Simulation summary

Compound, Symmetry, Case, Method, Remark, Result
ordered In₀.₅Ga₀.₅As, -, "As PKA, CuAu-ordered zinc blende lattice, site with 2 Ga and 2 In neighbours, 144-atom simulation cell at 0 K, recoil launched along [-1 0.25 0.08], 41° from the nearest bond direction, its line passing 1.6 Å from the Ga atom 1.9 Å in front", r²SCAN molecular dynamics, -, maximum PKA displacement at a recoil energy of 6.91 eV 1.71 Å; maximum PKA displacement at a recoil energy of 8.29 eV 2.16 Å; maximum PKA displacement at a recoil energy of 9.95 eV 2.75 Å; maximum PKA displacement at a recoil energy of 11.9 eV 3.09 Å; maximum PKA displacement at a recoil energy of 14.3 eV 3.91 Å; maximum PKA displacement at a recoil energy of 15.7 eV 4.38 Å
planar-constrained hexagonal h-Al₀.₆₇Sc₀.₃₃N with 16.7% of the cations replaced by Y, -, "epitaxial constraint: wurtzite-phase (0001), biaxial strain +3%, single quasirandom configuration, Al₂₄Sc₁₆Y₈N₄₈", r²SCAN+rVV10, -, effective CN of Al 4.0; mean interatomic distance from Al to its bonded neighbors 1.962 Å; effective CN of Sc 4.7; mean interatomic distance from Sc to its bonded neighbors 2.128 Å; effective CN of Y 4.8; mean interatomic distance from Y to its bonded neighbors 2.245 Å
"Ru(0001), with a full layer of H in fcc hollows", -, "N atom (bonded to 2 C and Al) of intact adsorbed Al(NMe2)3, coverage 0.99 per nm²", r²SCAN ΔSCF on r²SCAN+rVV10 geometries, "its lab check passed, but had no case like this; a bond of the surface opens; the hole is probably overscreened in this small cell", BE(N 1s) relative to the Fermi edge with single-line experimental calibration 397.26 eV
"hydroxylated α-cristobalite SiO₂(101) (single silanols, 4.9 OH/nm²)", -, "band of the torsion of OH bonded to Si (mixed with the bend of OH bonded to Ta; the higher in wavenumber of 2 such; one mode per cell) at the reacting site before the step Ta-O-H* + HfCl4 → Ta-O-HfCl3* + HCl (earlier: TaCl5 binds at O-H and loses Cl as HCl, then H2O replaces the grafted group's Cl with OH, releasing HCl (four times)), lateral cell size 1.6 nm²", GGA-PBEsol, "not checked against measurements; rough, from few k-points", IR intensity per cell summed over both in-plane directions 88 km/mol
Mo₃Al intermetallic, "Pm3̄n, #223", "solute V atoms, rich limits from the elemental reference phases or the onset of spontaneous vacancy formation, neglecting secondary compound phases", r²SCAN, this method missed its lab check; this route is in doubt, "equilibrium Ea for Mo-vacancy-assisted diffusion from the ground-state site, Mo-rich 6.68 eV; equilibrium activation energy Q for diffusion via Mo vacancies in the Al-rich limit, measured from its lowest-energy site 6.33 eV"
"EtSH adsorbed on GaN(10-10), with one NH2 on each top Ga and one H on each top N", -, "undissociated, 1.01 molecules/nm²", r²SCAN+rVV10 in VASP, not checked against measurements, E_ads (negative for stable adsorption) -0.53 eV
hafnium oxide (HfO₂), "Pca2₁, #29", "missing O atom adjacent to a Si dopant on a Hf site (VO–SiHf), charge +1, spin 1/2, on the O site with 4 Hf at a mean 2.18 Å, about C1 symmetry, nucleus: Hf with 6 O at 2.02 to 2.26 Å, with the most spin", HSE, the electron may be partly the host's own, spin-up minus spin-down electron count in the atom's Voronoi cell 0.299 electrons; s-orbital spin population in the atom's PAW sphere 0.005 electrons; local p-channel spin population (PAW-sphere projection) 0.007 electrons; d contribution to the site's PAW-sphere spin magnetisation 0.156 electrons
amorphous In-Zn oxide (In:Zn = 2:1), -, "O atom (bonded to 3 In; to 4 In without the defect; 2.44 Å from the defect) at interstitial H (charge -1; as a hydroxyl; nearest metals In at 2.4 Å, In at 2.5 Å, In at 2.6 Å, Zn at 2.6 Å and In at 2.9 Å)", LAK on r²SCAN geometries, "such values missed their lab check; a learned potential made the glass; the structure isn't a minimum in HSE06; it may ionize in a larger cell; metals trap two of the electrons, and in HSE06 such forms are almost never as stable as charge +1; includes a lasting rearrangement of the glass", C_Q(¹⁷O) 4.30 MHz
"hydroxylated α-Al2O3(0001), with 15.3 bridging OH per nm²", -, "band of the bend of CH bonded to two C and Ru (mixed with the C-C stretch of CH bonded to two C and Ru; umbrella of CH3 bonded to C; the highest in wavenumber of 5 such; 2 modes per cell) at the reacting site after the step O-H* + Ru(EtCp)2 → O-Ru(EtCp)* + EtCpH, 1.4 nm² cell", GGA-PBEsol, such values missed their lab check in r2SCAN+rVV10; the product may have lower forms, intensity-weighted average harmonic wavenumber 1341 1/cm
AlN(101̄0) slab with a single H adsorbed on every top-layer N and a single NH₂ on every top-layer Al, -, "band of the less bonded N-H stretch of hydrogen-bonded NH2 bonded to Al (one mode per cell) at the reacting site after the step N-H* + HfCl4 → N-HfCl3* + HCl, lateral cell size 0.9 nm²", HSE06-D3(BJ), "not checked against measurements; this method's intensities are noisy here, and weak ones by twofold or more; the product may have lower forms", IR intensity per cell with the field normal to the surface 0.3 km/mol
aqueous [Pb(C3H4N2)2(H2O)4]²⁺, -, "pentagonal pyramidal, singlet, ligand bound by 2 ring N, protonated at ring N ×2; ligand, in any protonation state: pyrazole", ωB97M-V/SMD//B3LYP-D4 with 12 explicit outer waters, -, Σq_IAO(outer H2O) 0.45 e
bare Cu(111), -, "O atom (bonded to C; one of 3 alike) of intact adsorbed Co(CO)3(NO), coverage 1.14 per nm²", r²SCAN ΔSCF on r²SCAN+rVV10 geometries, not checked against measurements, "O 1s binding energy shift relative to O bonded to C in gas-phase Co(CO)₃(NO) (work function of the adsorbate-free surface added) -2.88 eV; O 1s BE shift, initial-state part (adsorbate-free surface WF added, reference: O bonded to C in gas-phase Co(CO)₃(NO)) -0.25 eV; O 1s BE shift due to final-state effects, referenced to O bound to C in Co(CO)₃(NO) vapor (WF of the adsorbate-free surface added to the BE) -2.63 eV"
free-standing (001) slab of tetragonal (P42/nmc) ZrO₂ with 6 cation layers, -, "Miller indices referred to a 3.6 × 3.6 × 5.2 Å cell, 4 H₂O adsorbed per 26 Å² surface cell on each side", r²SCAN on r²SCAN+rVV10 geometries, the same calculation in r2SCAN+rVV10 missed its lab check; the bare film is only metastable; it may have no barrier to the lower form; only metastable, "average adsorption energy E_ads per H₂O molecule, referenced to the clean slab (negative if favourable) -0.879 eV"
zinc telluride (ZnTe), "F4̄3m, #216", Cr interstitial defect (Crᵢ), HSE, "a lower state may be missing; the guest may have taken a host atom's site; spin-orbit coupling matters here, and is left out; less sure for a partly filled d or f shell; a charge may not be stable; this method missed its lab check", trap level Et − Ev (-/0) 2.27 eV; trap depth Ec − Et (-/0) 0.06 eV
anatase polymorph of TiO₂ with 1 Be and 2 Ta incorporated substitutionally at Ti sites for every 8 formula units, -, "energetically preferred among sampled configurations, mechanically free, P1 structure, axes a ≤ b of the anatase parent cell", DFT-LDA, "the same calculation in r2SCAN+rVV10 missed its lab check; the cell is polar, so this may be a frozen ferroelectric's response", fraction of the b-axis ionic permittivity due to the soft mode 0.20; proportion of the ionic dielectric response along c arising from the soft phonon 0.24
near-interface Si dangling bond with one Ge and two Si back-bonds under HfO₂/SiO₂ on Si-strained Si₀.₇₅Ge₀.₂₅(001), -, "0.4 Å into the Si0.75Ge0.25 from interface 1, the upper (001) face of Si0.75Ge0.25 against SiO2, total charge 0, reaction: Si-H + H2O → Si-OH + H2", HSE06 + transition-state theory with a kT/h prefactor, one path at one site in one model; the products have a lower arrangement; not checked against measurements, "log10 k_−1 (k_−1 in s⁻¹, reverse step, ZPE-corrected) at 125 °C -5.0; log10 k_−1 (k_−1 in s⁻¹, reverse step, ZPE-corrected) at 400 °C 2.6"